According to r2SCAN+rVV10, a surface O atom (bonded to Si, and to W of the adsorbate; 0.1 Å below the adsorbate-free surface's top heavy atom) beside the adsorbed product of the step O-H* + WF6 → O-WF5* + HF on Si0.5Ge0.5(100) surface with OH bound to the Si atom and H to the Ge atom of each dimer, on alternating sides of the row (coverage 0.82 per nm²) (remark: one random arrangement of the alloy; the product may have lower forms) has a d(O–Si) of 1.69 angstrom and an O–W(ads) bond length of 1.82 angstrom.

According to BEEF-vdW on rev-vdW-DF2 geometries, an ordered monolayer of the thiol C12H26S (R-SH → RS* + ½ H2, R = dodecyl) on bare Ni(111) (3.85 molecules per nm², 1 per cell) (remark: not checked against measurements; uncertain by about 0.2 μB) has a change in slab spin moment due to the molecular overlayer (ferromagnetic state) of -0.4 μB per molecule.

At the B2GP-PLYP-D3(BJ)//ωB97X-D3(BJ) level, the gas-phase dissociative electron attachment e⁻ + ScH(OiPr)2 → ScH(OiPr) + OiPr⁻ (remark: not checked against measurements) shows a reaction threshold energy from thermochemistry at 0 K of 3.47 eV.

According to DD-PBE0 on HSE06 geometries, the point defect Tc_Sn in rutile tin dioxide (charge +1, spin 1, about C2h symmetry, nucleus: O with 1 Tc at 1.95 Å and 2 Sn at 2.14 Å, 1.95 Å from the atom with the most spin, mean of 2 alike) has a Fermi contact hyperfine coupling a_iso of ¹⁷O of 2.72 MHz, an anisotropic part b of the ¹⁷O hyperfine interaction (A∥ = a_iso + 2b) of -3.42 MHz, a ¹⁷O quadrupolar coupling constant CQ of 3.54 MHz and a N↑ − N↓ in the atom's Voronoi cell of 0.006 electrons.

According to transition-state theory on r2SCAN+rVV10, a single Mg adatom on Al(111) (remark: this method missed its lab check on barriers; only a scale, as the barrier is under 3 kT) has an adatom hop rate per path along the easy diffusion direction at 25 °C of 5.7e+11 s⁻¹, an adatom hop rate per path along the easy diffusion direction at 100 °C of 7.4e+11 s⁻¹, an adatom hop rate per path along the easy diffusion direction at 250 °C of 9.8e+11 s⁻¹ and an adatom hop rate per path along the easy diffusion direction at 400 °C of 1.1e+12 s⁻¹.

According to r2SCAN, the Mg_Hf–H_i pair in monoclinic hafnium oxide [P2_1/c, no. 14] (net spin 1 μB at charge -2 and 0 μB at charge -3, in a metastable form at charge -2) (remark: one charge is never the lowest (negative U); the pair isn't bound at some charges; one vibration describes it poorly; from an extrapolated curve; such values missed their lab check) has a Huang–Rhys factor for lattice relaxation after the charge-state change -2 → -3, evaluated in charge state -3 of 61.

At the rev-vdW-DF2 level, Al(CH3)ClF adsorbed on Al-terminated D023-ZrAl3(110) (remark: this method missed its lab check on binding energies) shows a free energy of adsorption with harmonic vibrational contributions at 200 °C and 10 Pa of -0.66 eV, a free energy of adsorption with harmonic vibrational contributions at 300 °C and 10 Pa of -0.39 eV and a free energy of adsorption with harmonic vibrational contributions at 400 °C and 10 Pa of -0.13 eV.

At the rev-vdW-DF2 level, 4-atom Zn cluster on α-SiO2(101) (cristobalite) with a surface F density of 4.9 nm⁻² (lowest form found, unreacted with the surface) (remark: the same calculation in r2SCAN+rVV10 missed its lab check) shows an Eb/n relative to isolated adatoms (positive = attractive) of 0.12 eV, an energy to remove one atom from the cluster as an isolated adatom of 0.40 eV, an energy per atom relative to the bulk metal of 0.87 eV, a per-atom atomisation energy of the adsorbed cluster into gas-phase atoms, leaving the clean slab of 0.23 eV and a dissociation energy into adsorbed 2-atom and 2-atom clusters of 0.48 eV.